Calculated properties

Calculations on Hf3Ru3BiAs2 (space group P3) with PBE yield an electronic DOS in a window of about ±0.4 eV centered on the Fermi energy of 0.504 states/eV per atom.

Calculations on a (001)-oriented film of PtCu4 (approximately 13 Å thick, {110} in cubic notation, with gold replacing the outermost copper) with PBEsol yield an electronic DOS in a window of about ±0.2 eV centered on the Fermi energy of 0.436 states/eV per atom.

With WC, we obtain for PtPdCo2 (space group Pmmm) an electronic DOS in a window of about ±0.2 eV centered on the Fermi energy of 1.226 states/eV per atom, a spin polarisation in the vicinity of the Fermi level of -70.24 % and a highest spin magnetic moment among all atomic sites of 1.937 μB.

Calculations on GaAl5Sb4As2 (space group Pm) with r2SCAN yield a formation enthalpy of -0.3 eV per atom.

With PBEsol, we obtain for Pb substituting for Al in ScGaAl2N4 (space group P-42m) (1 in 8) a net spin magnetic moment per cell of 0.925 μB and a highest spin magnetic moment among all atomic sites of 0.129 μB.

With PBEsol, we obtain for a neutral Si vacancy (site 4 of 10) in Ge2Si5 (space group P1) (28-atom cell) an average displacement of first-nearest-neighbor atoms away from the defect site of -0.306 Å and a largest displacement of a host atom of 0.429 Å.

Calculations on Sn4Ge4SSe5Te2 (space group Pm) with optB88-vdW yield an average volume per atom of 29 A^3/atom.

With r2SCAN+rVV10, we obtain for the (010) surface of Nb2Cr2CN (space group P21/m) (6.1 Å film) (remark: doubtful) a computed energy gap of 0.0 eV.

With PBEsol, we obtain for a lithium dopant on a nickel site (Li_Ni) in IrCo2Ni (space group P3m1) (doped with 25% lithium) an electronic DOS in a window of about ±0.4 eV centered on the Fermi energy of 1.085 states/eV per atom, a spin polarisation in the vicinity of the Fermi level of -31.19 %, a net spin magnetic moment per cell of 16.54 μB and a highest spin magnetic moment among all atomic sites of 1.821 μB.

With r2SCAN, we obtain for the (001) PdNiGeSi surface (space group P21) (5.6 Å thin film) an electronic DOS in a window of about ±0.2 eV centered on the Fermi energy of 0.396 states/eV per atom.

Calculations on As substituting for Si (site 5 of 7) in Ta2W2GeSi7 (space group Cm) (3.57% As) with PBE yield an electronic DOS in a window of about ±0.4 eV centered on the Fermi energy of 0.236 states/eV per atom.

With LDA, we obtain for ZrMoIr2Si2 (space group Pmn21) an electronic DOS in a window of about ±0.4 eV centered on the Fermi energy of 0.572 states/eV per atom.

Calculations on MoSeTe (space group Pmn21) with MACE-MPA-0 (machine-learned potential) (remark: doubtful: it includes the strain energy of another functional's geometry) yield a formation enthalpy of -0.4 eV per atom.

With PBEsol, we obtain for a neutral native nitrogen interstitial (N_i) in SD-Li2PNO2 (supercell of 48 atoms) a net spin magnetic moment per cell of 1 μB and a highest spin magnetic moment among all atomic sites of 0.193 μB.

Calculations on the (010) surface of baddeleyite-type NbNO (space group P21/c) (5.0 Å film) with vdW-DF-cx yield an E_vac − E_CBM of 2.2 eV.

With PBEsol, we obtain for W3Re (space group Pm-3n) an average volume per atom of 16 A^3/atom.

Calculations on Zn substituting for Ga (site 3 of 3) in Ga3Al3N5As (space group Cm) (16.7% Zn) with PBE (remark: doubtful) yield an electronic DOS in a window of about ±0.4 eV centered on the Fermi energy of 0.024 states/eV per atom.

Calculations on the (100) TiPtSiGe surface (space group Pmn21) (5.5 Å thin film) with PET-OMAD-S (machine-learned potential) yield a surface energy of 1.6 J/m².

Calculations on the (110) TiTaSi4 surface (space group F222) (8.3 Å thin film) with r2SCAN yield a mean nearest-neighbour (NN) spacing of 2.509 Å, an extent of the slab's atomic coordinates along the surface normal of 7.239 Å and a shortest interatomic distance of 2.465 Å.

Calculations on the (110) surface of NaAlAsI (space group Fmmm) (14.7 Å film) with HSE06@PBE yield an ionization energy of 4.6 eV.

Calculations on a boron dopant on a silicon site (B_Si) (site 2 of 2) in ordered Sn0.5Si0.5C (space group P3m1) (doped with 12.5% boron) with PBE+D3 yield a computed widest DOS gap near the Fermi level EF of 1.229 eV and a computed energy gap between occupied and unoccupied states of 0.000 eV.

Calculations on the (100) ordered Ge0.8Si0.2 surface (space group C2/m) (H-passivated thin film, t = 17.2 Å) with PBEsol yield a film thickness t between the outermost non-hydrogen atom centers of 16.02 Å and a d_min (non-H atoms only) of 2.349 Å.

With optB88-vdW, we obtain for the (11-20) Ga2NP surface (space group P3m1) (7.1 Å thin film) a computed energy gap of 1.0 eV.

Calculations on the (010) Zr3CN2 surface (space group Immm) (9.3 Å thin film) with PBE yield an electronic DOS in a window of about ±0.2 eV centered on the Fermi energy of 0.243 states/eV per atom.

With r2SCAN, we obtain for the (11-20) NbMoN2 surface (space group P3m1) (4.4 Å thin film) an electron work function of 3.7 eV.

When MnTe (P63/mmc) is measured, the ordered moment is 5 μB (NiAs type, for Mn). Calculations on alpha-MnTe (space group P63/mmc) with PBE (remark: not the ground state) yield an electronic DOS in a window of about ±0.2 eV centered on the Fermi energy of 0.661 states/eV per atom, a mean magnitude of the group velocity on the Fermi surface of 4.313 10⁵ m/s, a spin polarisation in the vicinity of the Fermi level of -6.55 % and a highest spin magnetic moment among all atomic sites of 3.830 μB.

Calculations on the (101) ordered Pb2Si0.5Ge0.5 surface (space group P4/mmm) (16.6 Å thin film) with PW91 yield an electronic DOS in a window of about ±0.2 eV centered on the Fermi energy of 0.487 states/eV per atom.

Calculations on a neutral vacancy on the oxygen sublattice (V_O) (next to 2 Ta and 1 Y) in YScTa2O8 (space group P2) (24-atom simulation cell, with respect to the elemental phases) with MACE-MPA-0 (machine-learned potential) yield a formation energy E_f of 6.3 eV.

With PW91, we obtain for Ga3As2Sb (space group Imm2) (remark: doubtful: it includes the strain energy of another functional's geometry) a formation enthalpy of -0.3 eV per atom.

With PBEsol, we obtain for Ag substituting for Rh in AlRhCo2 (space group Pmmm) (25% Ag) (remark: doubtful) a b-axis lattice constant of 3.570 Å.

With r2SCAN, we obtain for the (010) Ta2O5 surface (space group Cmmm) (19.4 Å thin film) an ionization energy of 5.8 eV.

With PBE, we obtain for the (100) surface of BaSrHf2O6 (space group I-42m) (11.7 Å film) a surface energy of 1.1 J/m².